First-principles data

## AgBI$_{4}$ (space group I$\bar{4}$, no. 82), ion: Ag, by: vacancy, directions: 1
a search for hops corrected in HSE06 (with a learned potential, which alone relaxed some or all structures) results
migration barrier for Ag by vacancies along the easiest path, by HSE06: 0.44 eV